{"compound": "YScAsTe(11-20) slab", "space_group": "No. 160", "system": "4.0 Å thick film", "method": "DFT-HSE06", "remark": "doubtful: it includes the strain energy of another functional's geometry", "surface formation energy [J/m^2]": 0.93}
{"compound": "Mg3La3Pd2In", "space_group": "P-62m", "system": "(10-10) surface, 13.0 Å film", "method": "SevenNet-l3i5 (machine-learned potential)", "surface formation energy [J/m^2]": 0.57}